{"compound": "NaHf2ZrO6", "space_group": "Cm, no. 8", "method": "r2SCAN meta-GGA", "remark": "doubtful: the cell and its end members may not have kept one structure", "ΔE_mix vs. Cm NaZr3O6 and Cm NaHf3O6 [meV atom⁻¹]": -13.12}